First-principles data

crystal & symmetry & case & theory & result \\
\hline
IrGe & R-3m, No. 166 & - & GGA-PBEsol & bulk modulus 189 GPa \\
Si2CN4 & Aea2 & +1% biaxial strain in the (001) plane & HSE06 & calculated electronic band gap 5.78 eV \\
MgCd2SeTe2 & Cm, No. 8 & - & GGA-PBEsol & hole effective mass (harmonic mean over directions) 0.237 m_0; shear modulus (VRH average) 13.62 GPa; VRH Young's modulus 36.95 GPa; Poisson's ratio ν_H in the Hill approximation 0.356; polycrystalline P-wave velocity 3.461 km s⁻¹ \\
BaCuSbSe3 & P21/m, No. 11 & - & HSEsol & calculated electronic band gap 1.36 eV \\